Simulation summary

- the reaction IrF6* → IrF5* + F* on Ir(211) precovered with 7.3 O per nm², 1.09 nm² cell: RPBE//rev-vdW-DF2 (remark: the layer rearranges into a higher form than its reference, and a lower one may exist; it binds differently on the clean surface) energy of the transition state less that on the clean surface, both relative to the gas 2.77 eV
- Cu (space group No. 225), random substitution of copper by iodine, 2.9 per 100 lattice sites: LDA on PBEsol geometries density of states at the Fermi level 0.29 states/(eV atom)
- Zr$_2$Al$_2$O$_7$ glass, one Ne atom, at one cell's bottleneck, in a ring of 2 Al, 3 Zr and 5 O atoms, centred 1.5 Å from the nearest atom of the undisturbed glass, closest contact Ne to O 2.22 Å: r²SCAN+rVV10 (remark: not checked against measurements; a learned potential made the glass; bonds of the glass change) barrier to permeation (highest point of the easiest path through the glass, relative to the free gas) 3.30 eV, barrier to diffusion (highest point of the easiest path through the glass, relative to the lowest site) 2.41 eV, zero-point correction to the barrier to permeation 0.04 eV
- clean Si(100)-p(2×2) buckled-dimer surface after addition of 6.8 HCl per nm², recoil ejection of H from the surface, kick along the outward normal to the H atom, which has 1 H-Si bond to the surface and lies 1.87 Å below the highest atom, 1.18 nm² cell at 0 K, one trajectory after a recoil of 3.861 eV: r²SCAN molecular dynamics magnetic moment within the H's atomic spheres (at 50.95 fs) 0.38 μB
- RuSi (space group No. 221), in shear on (112) along [-1-11], other stresses relaxed: DFT (r2SCAN) stiffness of the softest long-wavelength acoustic wave (at 10.5% shear strain) 70.0 GPa, stiffness of the softest long-wavelength acoustic wave (at 14% shear strain) 54.7 GPa
- amorphous ternary oxide containing indium and zinc in a mole ratio of 1 to 1, H atom (neighbours Zn at 1.70 Å (which has 4 O), Zn at 1.83 Å (4 O); nearest O at 2.60 and 2.76 Å) at interstitial H (charge -1; as H on metal; nearest metals Zn at 1.7 Å, Zn at 1.8 Å, Zn at 2.8 Å, Zn at 3.1 Å and In at 3.5 Å): LAK on r²SCAN geometries (remark: such values missed their lab check, which had only other elements; a learned potential made the glass; usually not the lowest form at this charge) quadrupole coupling C_Q of ²H 0.036 MHz, field-gradient asymmetry η 0.88
- α-cristobalite SiO2(101) with 4.9 single silanols per nm², Al atom (in C4H10AlO3; bonded to O and C, and to 2 O of the surface) of the adsorbed product of the step O-AlEt2* + O3 → O-AlEt(OOOEt)* (earlier: AlEt3 monomer binds at O-H and loses Et as C2H6), coverage 0.61 per nm²: r²SCAN on r²SCAN+rVV10 geometries (remark: the product may have lower forms) Bader charge of Al (ground state) 2.41 e, Bader charge of Al (with the core hole, counting its charge) 2.71 e, adsorbate's gain of Bader electrons with the core hole (which overstates the charge transfer) 0.23
- Ir_i in amorphous SrTiO$_3$, charge +3, Fermi level at mid-gap, mean over cells' lowest sites: r²SCAN+rVV10 on r²SCAN geometries (remark: not checked against measurements; a learned potential made the glass) solution energy (against bulk Ir) 2.64 eV, solution energy (against a free Ir atom) -4.94 eV